Calculated properties

Crystal; Symmetry; System; Method; Remark; E_form [eV]
ScHf3Zn8; No. 156; neutral C at an interstitial site (C_i), supercell size: 36 atoms, reference: pure elements; WC; doubtful: it includes the strain energy of another functional's geometry; 1.04
La2Zn4SnGe3; No. 115; neutral La vacancy (V_La), supercell size: 30 atoms, reference: pure elements; HSE06; doubtful: it includes the strain energy of another functional's geometry; 2.42
HfTa5C6; No. 164; neutral Hf-on-Ta antisite defect (Hf_Ta) (site 2 of 3), supercell size: 48 atoms, reference: pure elements; mBEEF; doubtful: it includes the strain energy of another functional's geometry; -1.26
Rh4Zn3Sb; No. 139; neutral Zn-on-Sb antisite defect (Zn_Sb), supercell size: 32 atoms, reference: pure elements; OFR2; doubtful: it includes the strain energy of another functional's geometry; 0.21
RaSr2S3; No. 164; neutral Sr-on-Ra antisite defect (Sr_Ra), supercell size: 24 atoms, reference: pure elements; LDA; -; -0.41
Sn3Ge4C; No. 156; neutral Sn vacancy (V_Sn) (site 1 of 3), supercell size: 32 atoms, reference: pure elements; r²SCAN; -; 1.32
ordered Si3.5Ge1.5C2; No. 146; neutral Si vacancy (V_Si) (next to 3 C), supercell size: 42 atoms, reference: pure elements; GGA-PBEsol; -; 2.56
In2Sn3S7; P21/m; neutral S vacancy (site 2 of 7), 48-atom cell, from the pure elements; PET-OMat-S (machine-learned potential); -; 1.12
KTlCl2; No. 123; neutral Tl vacancy (V_Tl), supercell size: 32 atoms, reference: pure elements; r²SCAN; -; 2.36
ordered Ge0.875Si0.125; No. 6; neutral Si vacancy (V_Si), 32-atom simulation cell, Si-rich chemical potentials; r2SCAN+rVV10; -; 2.78
Cu2ZnGeS3Te; Cm; neutral Zn-on-Te antisite, 32-atom cell, from the pure elements; r2SCAN+SOC; doubtful: it includes the strain energy of another functional's geometry; 1.70
TiMo2TaS8; No. 187; neutral Ta-on-Mo antisite defect (Ta_Mo), supercell size: 36 atoms, reference: pure elements; rVV10; -; -0.58
Nb3Br8; -; neutral Br vacancy (V_Br) (site 2 of 4) in a sheet, 33-atom simulation cell, Br-rich chemical potentials; GGA-PBEsol; -; 3.60
Y3Sc2; No. 166; neutral Sc vacancy (V_Sc), 35-atom simulation cell, Y-rich chemical potentials; SOGGA11; doubtful: it includes the strain energy of another functional's geometry; 1.43
Zr2Pd9Al; No. 123; neutral Al-on-Pd antisite defect (Al_Pd) (site 3 of 4), supercell size: 24 atoms, reference: pure elements; BEEF-vdW; doubtful: it includes the strain energy of another functional's geometry; 1.04
LaYAl2O6; No. 44; neutral Y vacancy (V_Y), supercell size: 40 atoms, reference: pure elements; GGA-PBEsol; -; 12.26